DFT results

r2SCAN with HSE06 band edges run on SrAlF5 (space group P21/c), O on F's site, site 4e at 0.37 0.01 0.78 finished: number of unpaired electrons (q = +1) = 2, number of unpaired electrons (q = 0) = 1, number of unpaired electrons (q = -1) = 0.00
DFT (r2SCAN) run on monoclinic La2AgP2O(40-3) (space group C2/m, no. 12), outermost layer P, subsurface O finished: isotropic surface stress f (tensile positive) = 1.1 N/m
r2SCAN with HSE06 band edges run on triclinic sodium orthoplumbate (space group P-1, no. 2), V_O center, on the 2i (0.01, 0.69, 0.62) site (remark: further charges may be stable) finished: E(+2/+1) - E_VBM = 1.16 eV, E_CBM - E(+2/+1) = 1.66 eV, E(+1/0) - E_VBM = 1.53 eV, E_CBM - E(+1/0) = 1.29 eV
r2SCAN with HSE06 band edges run on Er2Ge2O7 (space group P41212), Sm on Er's site, in the growth that favours it most finished: ΔE_f(q = 0) with the Fermi energy at the VBM = 0.12 eV